First-principles data

[MS-B86bl] SSnTe3Zr, isolated sheet: density of states N(E) averaged over approximately EF ± 0.4 eV = 0.245 states/eV per atom
[PET-OMat-S (machine-learned potential)] ordered Pt5In0.5Ga2.5 [P2/m, No. 10]: bulk modulus K = 169 GPa
[SCAN+rVV10] Al2As4Ba2Mg(010) surface [C2/m, No. 12], 6.1 Å thin film (remark: doubtful: it includes the strain energy of another functional's geometry): surface energy = 1.00 J m-2
[DFT (LDA)] CaF6Sn(001) surface [Fm-3m, No. 225], 4.2 Å thin film (remark: doubtful: it includes the strain energy of another functional's geometry): surface energy = 0.41 J m-2
[DFT (PBEsol)] CoNi6Pt5(001) surface [Immm, No. 71], 16.8 Å thin film: total magnetic moment per atom = 0.63 μB/atom
[DFT (PBEsol)] Al3CuTi [P3m1, No. 156]: average volume per atom = 16.2 Å3/atom
[DFT (r2SCAN)] C5N3Zr8 [R-3m, No. 166], boron substitutional on nitrogen, sublattice concentration 1/6: unit-cell edge length a = 6.627 Å, cell parameter along the c axis = 16.22 Å, average distance from the dopant site to its 6 nearest neighbors = 2.362 Å, atomic volume change ΔΩ/Ω0 = 1.207 %
[DFT (PBEsol)] NbNi3, (001) film, about 14 Å thick, with Sb for the outermost Nb: mean nearest-neighbour (NN) spacing = 2.484 Å, z_max − z_min of the atomic positions = 12.15 Å, nearest-neighbour distance from a substitution site to the rest of the slab = 2.539 Å